First-principles data

## rutile SnO2 (space group P4_2/mnm, No. 136), (101) face, thickness t = 5.3 Å
SCAN results
remark: doubtful: it includes the strain energy of another functional's geometry
surface energy: 1.71 J/m2

## CdGa2SiO6 (space group P-3m1), neutral Cd-on-Ga antisite, 40-atom cell, from the pure elements
BLYP+D3 results
remark: doubtful: it includes the strain energy of another functional's geometry
formation energy: 3.59 eV

## BaMgAsH (space group P3m1, No. 156)
mBEEF results
atomic volume: 22.9 Å³/atom

## InAl3As3Sb (space group Cm)
r²SCAN results
CBM effective mass: 0.11 m_e

## LaInO3 (space group P2_1/m, No. 11), neutral oxygen vacancy (site 3 of 3), supercell size: 30 atoms
PBEsol results
computed largest Eg near the Fermi energy: 1.729 eV
computed ε(lowest unoccupied) − ε(highest occupied): 1.729 eV

## Ba2Ag4Ga3Al (space group C222, No. 21), substitutional indium impurity at the silver site (site 1 of 3), 1 in every 12 substituted
PBEsol results
energy of substitution: -0.51 eV

## Pt2GeSi (space group Pmma, No. 51), (100) face, thickness t = 7.3 Å
SevenNet-l3i5 (machine-learned potential) results
surface energy: 0.67 J/m2

## LaPdIn (space group P-62m), (10-10) surface, 6.6 Å film
r²SCAN results
density of states within about 0.2 eV of the Fermi energy: 0.672 states/eV per atom